{"compound": "rhombohedral sodium aluminum sulfide NaAlS2", "space_group": "No. 166", "method": "DFT (PBEsol)", "orientationally averaged electronic relative permittivity εr,∞": 5.327, "long-wavelength index of refraction (isotropic average)": 2.308, "double refraction (ne − no)": -0.253}
{"compound": "orthorhombic rubidium gold arsenide Rb2AuAs", "space_group": "No. 63", "method": "DFT (PBEsol)", "remark": "doubtful", "orientationally averaged electronic relative permittivity εr,∞": 7.071, "long-wavelength index of refraction (isotropic average)": 2.659}
{"compound": "rhombohedral tin hafnium oxide SnHfO3", "space_group": "No. 160", "method": "DFT (PBEsol)", "orientationally averaged electronic relative permittivity εr,∞": 5.823, "lattice thermal conductivity (κxx + κyy + κzz)/3 at 300 K [W/m·K]": 4.862, "lattice thermal conductivity κ⊥ (normal to c) at 300 K [W/m·K]": 5.272, "c-axis phonon thermal conductivity κph at T = 300 K [W/m·K]": 4.040, "average lattice thermal conductivity of the isotopically pure crystal at 300 K [W/m·K]": 4.896, "long-wavelength index of refraction (isotropic average)": 2.413}
{"compound": "monoclinic GeZr2O6", "space_group": "No. 8", "method": "DFT (PBEsol)", "orientationally averaged electronic relative permittivity εr,∞": 4.722, "long-wavelength index of refraction (isotropic average)": 2.173}
{"compound": "orthorhombic KNaCa2Cl2Br4", "space_group": "No. 38", "method": "r2SCAN meta-GGA", "orientationally averaged electronic relative permittivity εr,∞": 2.844, "long-wavelength index of refraction (isotropic average)": 1.686}
{"compound": "hexagonal barium nickel oxide BaNiO3", "space_group": "No. 186", "method": "DFT (PBEsol)", "remark": "doubtful", "orientationally averaged electronic relative permittivity εr,∞": 6.335, "long-wavelength index of refraction (isotropic average)": 2.517}
{"compound": "monoclinic SnHfGe2O7", "space_group": "No. 5", "method": "r2SCAN+D3(BJ)-ATM", "orientationally averaged electronic relative permittivity εr,∞": 4.147, "long-wavelength index of refraction (isotropic average)": 2.036}
{"compound": "triclinic In2P2S2Te5Se", "space_group": "No. 1", "system": "under uniaxial strain of +1% in the [010] direction", "method": "r2SCAN meta-GGA", "remark": "doubtful", "orientationally averaged electronic relative permittivity εr,∞": 8.142, "long-wavelength index of refraction (isotropic average)": 2.853}
{"compound": "La2SnSe4", "space_group": "C2/m", "method": "DFT (PBEsol)", "remark": "doubtful", "orientationally averaged electronic relative permittivity εr,∞": 9.501, "long-wavelength index of refraction (isotropic average)": 3.082}
{"compound": "monoclinic indium copper tin sulfide InCuSnS3", "space_group": "No. 11", "method": "r2SCAN meta-GGA", "remark": "doubtful", "orientationally averaged electronic relative permittivity εr,∞": 11.05, "long-wavelength index of refraction (isotropic average)": 3.324}
{"compound": "tetragonal barium hafnium zirconium nitride Ba2HfZrN4", "space_group": "No. 82", "method": "DFT (PBEsol)", "orientationally averaged electronic relative permittivity εr,∞": 6.765, "long-wavelength index of refraction (isotropic average)": 2.601, "double refraction (ne − no)": -0.137}
{"compound": "K2GeSeTe", "space_group": "P21/m", "method": "r2SCAN meta-GGA", "orientationally averaged electronic relative permittivity εr,∞": 5.645, "long-wavelength index of refraction (isotropic average)": 2.376}
{"compound": "CsAgHfF6", "space_group": "P312", "method": "EV93", "orientationally averaged electronic relative permittivity εr,∞": 2.029, "long-wavelength index of refraction (isotropic average)": 1.425, "double refraction (ne − no)": -0.045}
{"compound": "Cu2CdSiS4", "space_group": "Pmn21", "system": "-0.75% uniaxial strain along [010]", "method": "DFT (PBEsol)", "remark": "doubtful", "orientationally averaged electronic relative permittivity εr,∞": 7.839, "long-wavelength index of refraction (isotropic average)": 2.800}
{"compound": "Sc2AlF9", "space_group": "P-3m1", "method": "DFT (PBEsol)", "orientationally averaged electronic relative permittivity εr,∞": 2.158, "long-wavelength index of refraction (isotropic average)": 1.469, "double refraction (ne − no)": 0.001}
{"compound": "monoclinic cadmium magnesium sulfide CdMg2S3", "space_group": "No. 9", "method": "DFT (PBEsol)", "orientationally averaged electronic relative permittivity εr,∞": 4.717, "long-wavelength index of refraction (isotropic average)": 2.172}
{"compound": "tetragonal cesium calcium iodide Cs2CaI4", "space_group": "No. 139", "system": "biaxial ε∥ = +0.8%, (001) plane", "method": "DFT (PBEsol)", "orientationally averaged electronic relative permittivity εr,∞": 3.221, "long-wavelength index of refraction (isotropic average)": 1.795, "double refraction (ne − no)": -0.008}
{"compound": "beta′-MoO3", "space_group": "P21/c", "system": "+2% biaxial strain in the (001) plane", "method": "DFT (PBEsol)", "remark": "doubtful", "orientationally averaged electronic relative permittivity εr,∞": 5.929, "long-wavelength index of refraction (isotropic average)": 2.435, "experiment": "unstrained MoO3 (Pnma): electronic permittivity = 5.7, refractive index = 2.3"}
{"compound": "Ba4BiTe2I", "space_group": "I4/mmm", "method": "r2SCAN meta-GGA", "remark": "doubtful", "orientationally averaged electronic relative permittivity εr,∞": 6.372, "long-wavelength index of refraction (isotropic average)": 2.524}
{"compound": "rhombohedral lithium barium strontium phosphide Li3BaSr2P3", "space_group": "No. 155", "method": "GAM", "remark": "doubtful", "orientationally averaged electronic relative permittivity εr,∞": 9.656, "long-wavelength index of refraction (isotropic average)": 3.107}
{"compound": "Be4S3O", "space_group": "Amm2", "method": "DFT (PBEsol)", "orientationally averaged electronic relative permittivity εr,∞": 5.025, "long-wavelength index of refraction (isotropic average)": 2.242}
{"compound": "tetragonal calcium carbide CaC2", "space_group": "No. 136", "method": "r2SCAN meta-GGA", "orientationally averaged electronic relative permittivity εr,∞": 3.481, "long-wavelength index of refraction (isotropic average)": 1.866, "double refraction (ne − no)": -0.076, "experiment": "CaC2 (I4/mmm): size of the birefringence = 0.05 (at 589 nm); CaC2 (tetragonal, I4/mmm): refractive index = 1.75 (at 589 nm, 298 K)"}
{"compound": "yavapaiite-type SrGeP2O8", "space_group": "No. 12", "system": "under uniaxial strain of +0.5% in the [010] direction", "method": "r2SCAN+D3(BJ)-ATM", "orientationally averaged electronic relative permittivity εr,∞": 2.807, "long-wavelength index of refraction (isotropic average)": 1.675}
{"compound": "Ca3ZnO4", "space_group": "Cmmm", "method": "r2SCAN meta-GGA", "orientationally averaged electronic relative permittivity εr,∞": 3.869, "long-wavelength index of refraction (isotropic average)": 1.967}